Computed values

S1 Si1 Y2 [I4_1/amd, #141], (101) slab, 10.1 Å thin film | optB88-vdW | density of states within about 0.2 eV of the Fermi level 0.300 states/eV per atom